Calculated properties

The (0001) surface of Fe2Co2Al in R-3m (12.4 Å film) was studied in TASK, where its work function Φ equals 3.8 eV. Within BEEF-vdW, the (100) surface of TaB2 in I41/amd (7.9 Å film) is found to have a work function Φ of 5.3 eV. Experimentally, TaB2 (P6/mmm) has a work function of 4.09 eV (298 K). Within optB86b-vdW, a 2D sheet of monoclinic TiWZr2Te8 in C2/m, no. 12 (number of layers: 1) is found to have a work function Φ of 4.9 eV. Substitutional In on the W site (In_{W}) in a sheet of tungsten diselenide (WSe2) (1 in every 12 substituted) was studied in GGA-PBEsol (remark: doubtful), where its work function Φ equals 4.9 eV. Within r2SCAN meta-GGA, a film with its surfaces parallel to the (110) planes of Al5Ni2Pt2Rh (slab thickness of about 8 Å, indexed in the ordered cell, Pt atoms nearest the surface replaced with Ag) is found to have a work function Φ of 4.8 eV. The (100) surface of HfPdGa2 in Pnma (13.0 Å film) was studied in GGA-PBEsol, where its work function Φ equals 4.4 eV. tetragonal CeKSe4(100) surface in P4/nbm, no. 125 (film 12.5 angstroms in thickness) was studied in GGA-PBEsol, where its work function Φ equals 3.9 eV. monoclinic TiVLiSe4(010) surface in Cm, no. 8 (film 5.2 angstroms in thickness) was studied in r2SCAN meta-GGA, where its work function Φ equals 5.5 eV.